Simulation summary

With HSE06 on r2SCAN geometries, we obtain for an In atom (bonded to 4 O; to 5 O without the defect; 2.37 Å from the defect) at an O vacancy (charge +2; the missing O was bonded to 1 In and 2 Ga; nearest metals Ga at 2.0 Å, In at 2.4 Å, Ga at 3.0 Å, Ga at 3.1 Å and Ga at 3.2 Å) in amorphous multicomponent oxide with In, Ga and Zn cations in a mole ratio of 1:2:1 (remark: such values missed their lab check, which had only other elements; a learned potential made the glass) a ¹¹⁵In quadrupolar coupling constant C_Q of 308 MHz.

Calculations on a free-standing (10-10) film of 6 cation layers cut from wurtzite (P63mc) GaN (2×1 cell, bare, doped with 1 Al for Ga per 33 Å² cell, dopants in the middle layers) with LDA on r2SCAN+rVV10 geometries (remark: not checked against measurements) yield a solution energy (taking up wurtzite AlN and giving off wurtzite GaN) of 0.061 eV per Al and an absolute difference in vacuum-level step between the doped and undoped films of 0.01 eV.

Calculations on gaseous V(OiPr)2 (name: diisopropoxovanadium) with G0W0@ωB97X-D3(BJ)//ωB97X-D3(BJ) (remark: not checked against measurements) yield a BE of occupied level 7 (levels counted from the highest, degeneracies grouped) of 13.1 eV, a BE of occupied level 8 (levels counted from the highest, degeneracies grouped) of 13.7 eV, a BE of occupied level 9 (levels counted from the highest, degeneracies grouped) of 13.8 eV, a BE of occupied level 10 (levels counted from the highest, degeneracies grouped) of 14.7 eV, a BE of occupied level 11 (levels counted from the highest, degeneracies grouped) of 15.3 eV and a BE of occupied level 12 (levels counted from the highest, degeneracies grouped) of 16.0 eV.

Calculations on a Ga atom (in C2H6Ga; bonded to 2 C, and to 2 O of the surface) of the adsorbed product of the step O-H* + GaMe3 → O-GaMe2* + CH4 on hydroxylated monoclinic ZrO2(-111) surface (4.5 bridging OH/nm²) (adsorption density 0.75 nm⁻²) with HSE06 ΔSCF on r2SCAN+rVV10 geometries (remark: not checked against measurements; the product may have lower forms) yield a Ga 2p3/2 binding energy shift relative to Ga bonded to 3 C in gas-phase trimethylgallium of -1.84 eV.

With DFT-r2SCAN, we obtain for an O atom (bonded to 2 In and 2 Zn at 1.91 to 2.20 Å) in amorphous In-Ga-Zn oxide (In:Ga:Zn = 3:1:1) (defect-free, quenched sample 8) (remark: such values missed their lab check; a learned potential made the glass) a ¹⁷O quadrupolar coupling constant C_Q of 2.74 MHz and an electric-field-gradient (EFG) asymmetry η of 0.68.

Calculations on the recoil ejection of SiF from the surface of initially bare β-Si3N4(10-10), then modified (added HF: 0.8 per nm²) (surface-normal impulse toward the vacuum on all of SiF, linked to the slab by 3 Si–N bonds, its Si located 1.58 Å below the uppermost atom, 1.32 nm² cell at 0 K) with r2SCAN+rVV10 on r2SCAN geometries (remark: not checked against measurements) yield an energy required to fully detach neutral SiF without re-optimisation of either fragment of 12.64 eV.

With r2SCAN on r2SCAN+rVV10 geometries, we obtain for adsorbed MgCp2 (with a ligand detached from its metal) on bare Pnma-NiSi(010) (shortest cell edge along b) (adsorption density 0.89 nm⁻²) (remark: the thin slab distorts; the surface is metastable, as it has a lower form; partly dissociated, with a bond stretched by over 18%; at best metastable, as a reacted form is lower) a work function (WF) of the surface with the adsorbed species of 4.18 eV.

Calculations on an O–Pt defect pair (O_i–Pt_Si) in diamond cubic silicon (most stable configuration of each charge state) with DFT-HSE06 (remark: a charge isn't stable at this strain) yield an Ev-referenced 0/-1 charge-state transition energy at -2% biaxial strain in the (001) plane, most favourable orientation of 0.944 eV.